Calculated properties

DFT-PBEsol predicts that a P substitutional on Sb (next to 3 Al and 1 Ga) in Al$_4$GaAs$_2$Sb$_3$ (R3m) (1 in 12) has a calculated maximum bandgap in the neighbourhood of the Fermi energy of 0.342 eV and a calculated electronic gap between occupied and empty levels of 0.342 eV.

DFT-PBEsol predicts that the (111) surface of Rh$_3$Ir (Pm$\bar{3}$m) (10.9 Å film) has a DOS near E$_F$ (about ±0.2 eV) of 1.454 states/eV per atom.

vdW-DF2 gives the (010) surface of Bi$_2$Sr$_2$O$_2$Te$_3$ (C2/m) (8.5 Å film) an electron affinity χ of 3.74 eV.

DFT-r2SCAN predicts that a neutral Ga vacancy defect (site 4 of 8) in Ga$_8$P$_2$As$_3$Sb$_3$ (Pm) (32-atom cell, from the pure elements) (remark: doubtful) has an energy of formation of 2.91 eV.